Calculated properties

Compound & Space group & Theory & Remark & Total magnetic moment per atom [μB/atom] \\
\hline
YGeSbTe4 & P21/m & DFT-r2SCAN & - & 0.00 \\
Hg3Mo8Se16 & P-3m1 & r2SCAN+rVV10 & - & 0.00 \\
Lu$_2$Cu$_4$O$_5$ (lutetium copper oxide) & P2$_1$/m, No. 11 & DFT-r2SCAN & - & 0.00 \\
Rb$_2$AgVSe$_4$ (rubidium silver vanadium selenide) & Ibam, No. 72 & r2SCAN+rVV10 & - & 0.00 \\
NaAgGaAlO$_4$ & Pc, No. 7 & r2SCAN+rVV10 & - & 0.00 \\
YbVO4 & I41/amd & DFT-r2SCAN & the magnetic order is undecided & 0.00 \\
SbP & Pnma & r2SCAN+rVV10 & - & 0.00 \\
Ti-Ta-Re compound TiTaRe$_2$ & R-3m, No. 166 & DFT-PBEsol & - & 0.00 \\